* wurtzite CSn (10-10), H-passivated thin film, t = 12.3 Å: PBEsol surface energy relative to the bulk and H2 molecules -0.164 J/m²
* MoS4Ta in P-6m2, ε_biaxial = -1%, strain plane (0001): PBEsol (remark: doubtful) density of states within about 0.4 eV of the Fermi level 0.323 states/eV per atom
* alpha-Ti (0001) in P6_3/mmc, 20.9 Å thick: r2SCAN surface energy 2.19 J/m² [experiment: Ti (P63/mmc): mean surface energy = 1.7 J/m²]
* Li2NbO6Ta in R3, Hg-on-Li substitution (Hg(Li)) (site 2 of 2), sublattice concentration 1/8: PBE (remark: doubtful: it includes the strain energy of another functional's geometry) substitution energy 5.87 eV